formula & space group & case & functional & remark & calculated band gap [eV] & experiment \\
\hline
WMoTe4 & - & sheet & PBE & - & 1.04 & - \\
MoCrBiAgO$_8$ & I$\bar{4}$, no. 82 & ε$_{biax}$ = -3% in the (110) plane & LDA & - & 1.34 & - \\
Cd$_2$CoTeO$_6$ & Fm$\bar{3}$m, no. 225 & - & PBEsol & - & 0.00 & - \\
PbSn$_3$O$_4$ & - & sheet, uniaxially strained in-plane by +1.6%, normal to a shortest lattice vector & PBE & - & 2.70 & - \\
ordered Hf$_{0.25}$Ti$_{0.75}$O$_2$ & Cm, no. 8 & ε$_{biax}$ = -1% in the (100) plane & PBEsol & - & 2.22 & - \\
VSSe & P3m1 & - & HSE06 & - & 0.00 & - \\
ZnHfO3 & R3c & +2% biaxial strain in the (11-20) plane & PBEsol & - & 3.26 & - \\
ordered W$_{0.75}$Mo$_{0.25}$S$_{0.5}$Se$_{1.5}$ & P3m1, no. 156 & under uniaxial strain of +1.2% in the [11$\bar{2}$0] direction & rev-vdW-DF2 & - & 0.59 & - \\
Hg$_2$CdSe$_3$ & C2, no. 5 & - & PBEsol & doubtful & 0.67 & - \\
tetragonal diplatinum silicide & - & ε$_{biax}$ = -1% in the (001) plane & PBEsol & - & 0.00 & - \\
Zn$_2$SnMgO$_4$ & Pm, no. 6 & - & HSE06@PBE & - & 1.91 & - \\
wurtzite cadmium selenide & P6$_3$mc, no. 186 & - & HSE06 & - & 1.66 & band gap = 1.7 eV (bulk) \\
InCuC$_2$O$_6$ & R$\bar{3}$, no. 148 & - & PBEsol & - & 0.29 & - \\
c-zirconium oxide & - & - & MS2 & - & 3.74 & band gap = 5.8 eV (cubic fluorite, indirect) \\
TiSSe & P3m1, no. 156 & at the lattice parameters of HfSSe & HSE06 & - & 0.84 & - \\
ordered LiIn$_{0.5}$Al$_{0.5}$S$_2$ & I$\bar{4}$, no. 82 & at the lattice parameters of Li$_2$InAlSe$_4$ & PBE0@PBE & - & 4.31 & - \\